Crystal; Symmetry; System; Method; Remark; (0/-) defect level above the top of the valence band [eV]; d(E_T − E_V)/dp, 0/-1 level [meV/GPa]; Rate of change with pressure of E_C − E_T for the (0/-1) level [meV/GPa]
wurtzite AlN; P63mc; Ca on Al's site next to Zr on Al's site, in its lowest form at each charge; hybrid DFT (HSE06); not checked against measurements; 5.07; 9; 34